DFT results

Within DFT (LDA), a neutral Zn antisite on the Cd site (Zn<sub>Cd</sub>) (site 2 of 3) in Cd<sub>5</sub>O<sub>6</sub>Zn (P-3m1) (36 atoms per supercell, pure elements as reference) (remark: doubtful: it includes the strain energy of another functional's geometry) is found to have an E<sub>f</sub> of -0.18 eV.